TaBa2N3 (C2/c), positive charge carriers (holes) / r2SCAN with spin–orbit coupling / thermoelectric power at 900 K and a carrier density of 1e+18 cm⁻³: 826 μV/K / thermoelectric power at 900 K and a carrier density of 1e+19 cm⁻³: 628 μV/K / thermoelectric power at 900 K and a carrier density of 1e+20 cm⁻³: 429 μV/K / thermoelectric power at 900 K and a carrier density of 1e+21 cm⁻³: 233 μV/K